First-principles data

According to hybrid DFT (HSE06), CsK2Tl2H5 (C2/m) has a volume of 24.0 Å³ per atom. At the DFT (PBEsol) level, TiPd2 (I4/mmm) (+1% uniaxial strain along [100]) shows a volume of 14.8 Å³ per atom.